Simulation summary

| Crystal | Symmetry | Case | Functional | Result |
|---|---|---|---|---|
| Y5ScNi2Zn4 | C2/m, No. 12 | (001) biaxial strain, ε = +3% | AM05 | theoretical band gap 0.00 eV |
| Sr2Ni2GeSi | P4mm, No. 99 | - | DFT (PBEsol) | ΔE_f -0.52 eV/atom |